crystal  method  electronic DOS in a window of about ±0.4 eV centered on the Fermi energy [states/eV per atom]
trigonal BaSi2  N12  0.441